Computed values

Task: estimate the HSE06 result for shirokshinite (Mg$_2$NaKSi$_4$O$_{10}$F$_2$).
Answer: computed smallest direct band-gap energy E$_g$,dir 7.27 eV

Q: What does the RPA on parting layers (on PBEsol's orbitals, with r2SCAN+D4's spacing and relaxation) give for ZrSeS (P3m1)?
A: The exfoliation energy in the random phase approximation is 17.0 meV/Å².

Task: estimate the r2SCAN result for the (110) surface of Sc4ZrN5 (I4/mmm).
Answer: r2SCAN E$_{ads}$(H$_2$, molecular) -0.13 eV

Task: estimate the r2SCAN result for a neutral O vacancy in LiNbO3-type LiOsO3 (R3c).
Answer: vacancy-induced change in total magnetic moment 0.00 Bohr magnetons

Task: estimate the r2SCAN+rVV10 result for anti-Th3P4-type Bi$_3$Gd$_4$.
Answer: E$_{form}$ -1.01 eV atom⁻¹

Task: estimate the RPBE result for intermetallic ThIrAl (P-62m).
Answer: CO adsorption energy (RPBE) -1.513 eV

Task: estimate the r2SCAN result for CuPS (Pnma).
Answer: bulk elastic modulus 88 GPa

Task: estimate the HSE06 result for magnesium cadmium telluride (MgCd$_4$Te$_5$) (I-4m2).
Answer: computed smallest direct band-gap energy E$_g$,dir 1.79 eV and computed band gap including spin-orbit coupling 1.50 eV

Q: What does r2SCAN give for the (001) facet of bismuth copper oxide (Bi$_2$CuO$_4$) (P4/ncc) (remark: on (001), next to Cu and O)?
A: The dissociative adsorption barrier of gas-phase H$_2$ (r2SCAN) is 0.92 eV, the final-state energy for H$_2$ dissociation onto adjacent sites (r2SCAN) is 0.45 eV and the r2SCAN transition-state energy for H$_2$ dissociation is 0.92 eV.

Task: estimate the r2SCAN+rVV10 result for ZnGaAsS (Pmm2).
Answer: E$_{form}$ -0.60 eV atom⁻¹

Task: estimate the r2SCAN result for tantalum niobium carbide (TaNbC$_2$) (R-3m).
Answer: net magnetic moment μ 0.00 Bohr magnetons per atom

Q: What does HSE06+D3 give for Zn$_4$TeS$_3$ (Pmm2)?
A: The net magnetic moment μ is 0.00 Bohr magnetons per atom.